{"formula": "Ba4MgAg2", "sg": "P63/mmc, No. 194", "case": "neutral Ba monovacancy (6-fold site), vs. pure elements, 42 atoms/cell", "xc": "r2SCAN+D3(BJ)-ATM", "formation energy E_f [eV]": 0.68}
{"formula": "Ca2MnN3", "sg": "P-1", "case": "(001) surface, 17.3 Å film", "xc": "PBEsol+DMFT", "largest lasting magnetic moment of any d shell in the paramagnetic regime [Bohr magnetons]": 1.033, "largest instantaneous d-shell magnetic moment [Bohr magnetons]": 2.029}
{"formula": "BaCaPb(001) surface", "sg": "P4/nmm, No. 129", "case": "film thickness 8.4 Å", "xc": "DFT-LDA", "E_vac − E_CBM [eV]": 2.07}
{"formula": "BaRu2Ge2(100) surface", "sg": "Fddd, No. 70", "case": "film thickness 9.5 Å", "xc": "DFT (r2SCAN)", "γ_surf [J/m²]": 1.39}